Within LDA, Zr6FeGaSn (P-6) (-3% biaxial strain in the (0001) plane) is found to have a DOS within ~0.2 eV of EF of 1.285 states/eV per atom.

Within MACE-MPA-0 (machine-learned potential), Mo1 O8 Sr1 V2 (C2/m) is found to have a lowest zone-centre optic mode frequency (negative when imaginary) of -70.40 1/cm.

Within HLE17, Br6 Ca1 Rb1 Sb1 (P-31m) is found to have a calculated band gap of 0.91 eV.

Within PBEsol+SOC, Cu1 Ge1 La1 (P-6m2) (+1.5% biaxial strain in the (0001) plane) is found to have a DOS within ~0.2 eV of EF of 0.639 states/eV per atom, an average Fermi velocity of 2.806 10⁵ m/s, a strain-induced change in total energy of 5.498 meV/atom and an average of the two in-plane principal stresses (tension taken as positive) of 2.703 GPa.

Ag2 S1 Se3 Si1 Zn1 (Cm) (+2.4% biaxial strain in the (001) plane) was studied in PBEsol (remark: doubtful), where its direction-averaged hole mass mh (harmonic mean) equals 0.352 m0.

Within r2SCAN, SrCuSeF (P4/nmm) (+0.75% biaxial strain in the (001) plane) is found to have a median energy of optical transitions of 6.054 eV, a strain-induced change in total energy of 0.563 meV/atom and an average of the two in-plane principal stresses (tension taken as positive) of 0.766 GPa.

Within HSE06, Al3 Ga1 P7 Sc3 (R3m) is found to have a calculated Eg (direct) of 2.237 eV.

Y3C2 (R-3m) was studied in OFR2, where its E_form equals -0.47 eV per atom.

C8 Mo1 Si6 Ti1 (R3m) (at 10 GPa) was studied in r2SCAN, where its volume per atom equals 10.5 Å³/atom.

Within r2SCAN+D3(BJ), C2 Mg1 N2 Se2 (P21/c) is found to have an E_form of -0.12 eV per atom.

Ag1 Pb1 Y1 (P63/mmc) was studied in HSE06, where its calculated band gap equals 0.00 eV.

Within PBEsol, Cd1 Hg1 Mg4 S6 (P2/m) is found to have an E_form of -1.07 eV per atom.